DFT results

- Cs2CdZnF6 in Fm-3m, No. 225: DFT (PBEsol) Hill-averaged shear modulus G_H 31.17 GPa, polycrystalline Young's modulus (Hill) 81.51 GPa, second-order elastic constant C11 114.4 GPa, second-order elastic constant C12 48.77 GPa, second-order elastic constant C44 30.11 GPa